LiIrS2 (space group R-3m, #166) | r²SCAN+D3(BJ) | ε(0) 27
K3TaSeTe3 (space group R3m, #160) | DFT-PBEsol (remark: doubtful) | ε(0) 9
γ-TaNO, -0.8% biaxial strain parallel to (001) | DFT-PBEsol | ε(0) 34
CsRbAuAs (space group Ama2, #40) | DFT-r2SCAN | ε(0) 12
Cs4RbCuO2Te (space group P4/mmm, #123) | DFT-r2SCAN (remark: doubtful) | ε(0) 10
PbGe2Te3 (space group Cm) | DFT-r2SCAN (remark: doubtful) | ε(0) 46
MgTe (space group P42/mnm, #136) | DFT (LDA) | ε(0) 8; vs measured: MgTe (β, wurtzite, P63mc): static permittivity = 6.1
ZnAlAsSe (space group R3m) | DFT-PBEsol | ε(0) 11
chalcopyrite AgAlS2 (space group I-42d, #122) | DFT-r2SCAN | ε(0) 8
RbSi (space group P-62m, #189) | DFT-PBEsol (remark: doubtful) | ε(0) 9
Al4S4TeSe (space group Imm2, #44) | DFT-r2SCAN | ε(0) 7
Mg3Zn3S2Te3Se (space group Cm, #8) | DFT-r2SCAN | ε(0) 9
BeCuAgSiS4 (space group I-4) | DFT-r2SCAN | ε(0) 9
La2STeH2 (space group P-3m1, #164) | DFT-PBEsol | ε(0) 15
Rb2ZnGeS4 (space group I-42m, #121) | DFT-PBEsol | ε(0) 8
Hf2N2Se (space group P63/mmc) | DFT (LDA) | ε(0) 21
Sc2CuAgSn2S6 (space group Cm, #8), +1% axial strain in the [100] direction | DFT-PBEsol (remark: doubtful) | ε(0) 37
Mg2CdZnSe4 (space group P-4m2, #115), -1% biaxial strain parallel to (110) | DFT-r2SCAN | ε(0) 8
Rb4BeP2 (space group R-3m, #166) | DFT-PBEsol (remark: doubtful) | ε(0) 9
CaTiF6 (space group Fm-3m, #225), +2% axial strain in the [110] direction | DFT-r2SCAN | ε(0) 6
MgV2O6 (space group C2/m, #12), -3.6% [100] uniaxial strain, lateral dimensions fixed | DFT-r2SCAN (remark: doubtful: a label or description may not fit the structure that was computed) | ε(0) 11
SrCaNBr (space group R3m, #160) | DFT-PBEsol | ε(0) 14
InGaF6 (space group R-3, #148) | DFT-r2SCAN | ε(0) 6
TaNbCo2Si2 (space group P-4m2, #115), (001) plane strained biaxially by +1.5%, remaining dimensions unchanged | DFT-r2SCAN | ε(0) 31